α-cristobalite SiO$_{2}$(101) surface with 4.9 single silanol groups/nm², reaction O-SiH3* + AcOH → O-SiH2(OAc)* + H2 (co-reactant's ligand exchange; following O-H* + SiH3(NiPr2) → O-SiH3* + HNiPr2; the grafted Si is bonded to one O of the surface), in-plane supercell area of 1.63 nm² by HSE06-D3(BJ)//r2SCAN+rVV10 with a ωB97M-V cluster correction (remark: not checked against measurements) -> reactant adsorption energy (negative if bound) -0.84 eV, reaction energy after byproduct desorption, relative to the separated reactants -1.11 eV, energy of reaction with all products still adsorbed, relative to the isolated reactants -1.15 eV, ΔE for desorption of the volatile product 0.04 eV
Si(100)-(2×1), with one F on each dimer atom, etch step (*Si)2(*SiF)SiF + HF(g) → (*Si)2SiF2 + *SiHF (HF breaking the Si-Si dimer bond), 1.18 nm² cell by RPBE//r2SCAN+rVV10 (remark: not checked against measurements) -> adsorption energy before reaction (negative if bound) 0.00 eV